DFT results

Task: estimate the r2SCAN meta-GGA result for migration of the beryllium interstitial in hexagonal tantalum mononitride [P-62m] (remark: not checked against measurements; may not be converged with the cell's size).
Answer: solution energy at the highest saddle (against bulk Be) 5.95 eV

Task: estimate the PBEsol on r2SCAN geometries result for migration of the lithium interstitial in cubic tungsten [Pm-3n] (remark: not checked against measurements).
Answer: solution energy at the highest saddle (against bulk Li) 5.56 eV